* monoclinic NbTeSe₄ in C2/c, #15: LDA (remark: doubtful: it includes the strain energy of another functional's geometry) energy relative to the composition-weighted average of TeSe₂ and NbSe₂ in their C2/m forms 78.37 meV/atom